Calculated properties

VNi2Al5 (space group I4/mmm)
functional: r2SCAN meta-GGA
interband ε_2 averaged over 800–2500 nm: 24